Calculated properties

According to r2SCAN+rVV10+SOC, a neutral Ge vacancy (next to 1 Ge, 1 Rh and 7 Y) in Y3RhGe3 [P-1] (28-atom cell) has a DOS within ~0.4 eV of E_F of 0.591 states/eV per atom.

According to HSEsol, Ni substituting for Ga in MnGaGe [P4/nmm] (1 in 8) has a DOS within ~0.4 eV of E_F of 0.324 states/eV per atom, a spin polarization near the Fermi level of -25.93 % and a largest atomic spin magnetic moment of 3.485 μB.

According to r2SCAN+SOC, a neutral As vacancy in LaCu4AsP2 [P4/nmm] (32-atom cell) has a DOS within ~0.4 eV of E_F of 0.203 states/eV per atom.

According to DFT (PBEsol), the point defect Al_Sn (5-fold site) in Ag₄Ba₂InSn₃ [C222] (1 out of 9) has a DOS within ~0.4 eV of E_F of 0.506 states/eV per atom.

At the hybrid DFT (HSE06) level, the neutral point defect V_Al (site 5 of 7) in Al₃Co [P1̄] (32-atom host supercell) shows a DOS within ~0.4 eV of E_F of 0.269 states/eV per atom.

According to r2SCAN+D3(BJ)-ATM, P substituting for S (site 2 of 2) in Y4GaAsS2 [P2/m] (1 in 8) has a DOS within ~0.4 eV of E_F of 0.314 states/eV per atom.

At the vdW-DF2 level, AsSb₂Te₂ [C2/m] shows a DOS within ~0.4 eV of E_F of 0.238 states/eV per atom.

According to BLYP, BaPdSn [P2₁3] has a DOS within ~0.4 eV of E_F of 0.377 states/eV per atom.

At the HSE03 level, Al₆Ba₅ [P6̄m2] shows a DOS within ~0.4 eV of E_F of 0.602 states/eV per atom.

According to DFT (LDA), Al₆Ga₂Ru [P31m] has a DOS within ~0.4 eV of E_F of 0.294 states/eV per atom.

At the BEEF-vdW level, Rh4Sn5 [Fmmm] shows a DOS within ~0.4 eV of E_F of 0.418 states/eV per atom.

At the r2SCAN+D3(BJ)-ATM+SOC level, BaSr4InAl5 [P-6m2] shows a DOS within ~0.4 eV of E_F of 0.549 states/eV per atom.

At the hybrid DFT (HSE06) level, the point defect Mo_Hf (13-fold site) in CoGa₂Hf₆ [P6̄2m] (Mo doping level: 16.7%) shows a DOS within ~0.4 eV of E_F of 0.718 states/eV per atom.

According to DFT (PBEsol), Ge₂Pd₃PtSi₂ [P4mm] has a DOS within ~0.4 eV of E_F of 0.275 states/eV per atom.

According to MS1, the point defect Sn_Al (site 1 of 5) in Al₅InP₄Sb₂ [P3m1] (1 out of 15) has a DOS within ~0.4 eV of E_F of 0.100 states/eV per atom.

At the BLYP level, IrLi₅O₄ [C2/m] shows a DOS within ~0.4 eV of E_F of 0.349 states/eV per atom, a spin polarization near the Fermi level of -78.24 % and a largest atomic spin magnetic moment of 1.237 μB.